First-principles data

## Ga4Sb3Bi [#9]
PW91 results
remark: doubtful: it includes the strain energy of another functional's geometry
energy per atom referenced to the Pm atomic arrangement: 0.187 meV per atom